Formula & Symmetry & Case & Theory & Remark & Result \\
\hline
aminated (001)-oriented monoclinic HfO$_2$ with surface densities of 3.8 nm⁻² for bridging NH$_2$ and 3.8 nm⁻² for bridging OH & - & O atom (bonded to N and Hf of the surface) of adsorbed atomic O, surface coverage 0.95 nm⁻² & r²SCAN on r²SCAN+rVV10 geometries & the surface is metastable, as it has a lower form; at best metastable, as a reacted form is lower; a bond of the surface opens & ground-state QTAIM charge of O -0.73 e; Q$_{Bader}$ of O (final state, incl. core-hole charge) -0.39 e; Bader electrons gained by the adsorbate upon core-hole creation (overestimates the charge transfer) 0.66 \\
hexagonal La$_2$O$_3$ & - & defect pair of an O vacancy and a Zr atom occupying a La lattice site, charge +1, on the O site with 6 La at 2.73 Å, atom: O with 1 Zr at 2.23 Å, 4 La at 2.68 to 2.80 Å and 2 O at 2.78 to 2.80 Å, 2.2 Å from the defect & DFT (r2SCAN) & - & O Bader charge q (ground state) -1.43 e; Δq$_{Bader}$(O) relative to the pristine bulk 0.01 e \\
α-cristobalite SiO2(101) with 4.9 single silanols per nm² & - & O atom (in C6H13O3V; bonded to V) of the adsorbed product of the step O-VO(OiPr)2* + H → O-VO(OiPr)(OCMe2)* + H2 (earlier: VO(OiPr)3 binds at O-H and loses OiPr as iPrOH), coverage 0.61 per nm² & r²SCAN on r²SCAN+rVV10 geometries & the product may have lower forms & ground-state QTAIM charge of O -0.85 e; Q$_{Bader}$ of O (final state, incl. core-hole charge) -0.53 e; ground-state spin moment localized on O -0.11 μB; local spin magnetic moment on O in the core-hole state -0.02 μB; Bader electrons gained by the adsorbate upon core-hole creation (overestimates the charge transfer) 0.22 \\
HfZrO4 & Pc & Pt on Hf's site, polar orthorhombic phase, Hf and Zr in alternate (001) planes, charge -4 & DFT (r2SCAN) & - & q$_{Bader}$(O) at 2.2 Å from the defect centre (mean of 2 atoms, lower-valued of 2 distinct sets there) -1.22 e; net Bader charge of one oxygen atom located 2.2 Å from the center of the defect, for the higher-valued of 2 kinds of site there -1.18 e; Bader charge of one O atom 2.5 Å from the defect center -1.28 e; Bader charge of one O atom 2.6 Å from the defect center -1.27 e; Bader charge of one O atom 2.7 Å from the defect center -1.31 e; Bader charge of one Zr atom 3.0 Å from the defect center 2.55 e \\